Calculated properties

Task: estimate the HSE06+BSE result for KAgC2 (P4/mmm).
Answer: lowest direct exciton binding energy 0.899 eV and refractive index at λ = 589 nm from the Bethe–Salpeter equation 2.207

Q: What does HSE06+BSE give for vaterite calcium carbonate (Ama2 model)?
A: The lowest direct exciton binding energy is 2.986 eV, the lowest dipole-allowed exciton energy is 5.715 eV and the refractive index at λ = 589 nm from the Bethe–Salpeter equation is 1.729.
When CaCO3 (calcite) is measured, the refractive index is 1.658 (at 589 nm, one index of a birefringent crystal).

Q: What does HSE06+BSE give for elpasolite K2LiScF6 (Fm-3m)?
A: The lowest direct exciton binding energy is 3.212 eV, the lowest dipole-allowed exciton energy is 6.554 eV and the refractive index at λ = 589 nm from the Bethe–Salpeter equation is 1.541.

Task: estimate the HSE06+BSE result for Li2SnF6 (P-31m).
Answer: lowest direct exciton binding energy 2.723 eV, lowest dipole-allowed exciton energy 5.467 eV and refractive index at λ = 589 nm from the Bethe–Salpeter equation 1.511